tetragonal CsTcO₄, (001) facet, 3.5 Å thin film | HLE16 | electron affinity: 5.57 eV
Ag₂HgSnS₃Te (Cm, monoclinic), (010) facet, 4.1 Å thin film | HISS | electron affinity: 4.53 eV
Ba3Zn2P4 (C2/m), (010) surface, 6.5 Å film | DFT-HSE06 (remark: doubtful: the cells may differ in a second way, such as a distortion that only some of them made, so their differences needn't come from the stated change) | electron affinity: 2.81 eV
BaHfSe₃ (Cmcm, orthorhombic), (001) facet, 13.0 Å thin film | DFT-r2SCAN | electron affinity: 3.65 eV
CdZn₃S₂Te₂ (P3m1, trigonal), (11-20) facet, 10.3 Å thin film | DFT-HSE06 | electron affinity: 3.52 eV
Ca₃N₂ (P-3m1, trigonal), (10-11) facet, 8.9 Å thin film | DFT (LDA) | electron affinity: 1.82 eV
Ti₃Pt₂NiSi₃ (Imm2, orthorhombic), (010) facet, 12.2 Å thin film | BEEF-vdW | electron affinity: 4.28 eV
AlGeTe₃, ultrathin sheet | HSEsol | electron affinity: 3.92 eV
KNa₂P (Pmmn, orthorhombic), (100) facet, 14.7 Å thin film | DFT-r2SCAN | electron affinity: 2.73 eV
CuB₂C₈N₈ (C2/m, monoclinic), ultrathin sheet, 2-layer slab | HSE06+D3 | electron affinity: 6.26 eV
SnNb₂O₆ (C2/c, monoclinic), (001) facet, 11.1 Å thin film | optPBE-vdW | electron affinity: 4.51 eV
Pb₆Se₅Te (P-3m1, trigonal), (10-10) facet, 11.3 Å thin film | HSEsol | electron affinity: 4.05 eV
YbBr₂ (Pnnm, orthorhombic), (010) facet, 10.1 Å thin film | sX-LDA (remark: 4f levels left out) | electron affinity: 3.14 eV
InGaNSb (Pmn2₁, orthorhombic), (100) facet, 5.7 Å thin film | HISS (remark: doubtful: this k-mesh is coarse for a metal) | electron affinity: 4.07 eV
B₂CS (I-42d, tetragonal), (110) facet, 7.3 Å thin film | r2SCAN+rVV10 | electron affinity: 4.28 eV
NiV2O6 (C2/c), (001) surface, 8.0 Å film | r2SCAN+rVV10 | electron affinity: 6.15 eV